B1WC predicts that CsK3Au2Sb2 (No. 6) has a theoretical maximum gap around the Fermi energy of 1.583 eV and a theoretical gap between the highest occupied and lowest unoccupied levels of 1.583 eV.
HISS gives a film, in (11-20) orientation, of ScInAl (about 14 Å thick, with Mg for the outermost Al) a near-Fermi-level density of states (DOS, window half-width ≈ 0.2 eV) of 0.376 states/eV per atom.